{"compound": "Cl diffusion in bulk hcp Ru", "method": "PBEsol", "remark": "the same calculation in r2SCAN missed its lab check", "migration energy of the Cl–vacancy pair on Ru sites [eV]": 2.86, "migration barrier of the Cl interstitial or interstitialcy [eV]": 0.96}